First-principles data

We ran hybrid DFT (HSE06) on the (10-10) surface of CaNi2 (space group P63/mmc) (4.3 Å film) (remark: doubtful) and found that its workfunction is 2.65 eV.
When Cs4CrSe3S (space group Cm, monoclinic) is calculated with hybrid DFT (HSE06), the formation energy from the elements is -1.07 eV per atom.
When K2LaReN4 (space group I-4) is calculated with MS-B86bl, the electron effective mass m* is 0.99 m0.
We ran DFT (r2SCAN) on a palladium-for-nickel substitution (PdNi) in Hf3Fe2Ni (space group P4/mmm, tetragonal) (1 of 4 replaced) and found that its a-axis length is 3.118 angstrom, its lattice constant c is 9.638 angstrom, its mean distance between the dopant and its 8 nearest neighbours is 2.792 angstrom and its change in cell volume per atom is 1.333 %.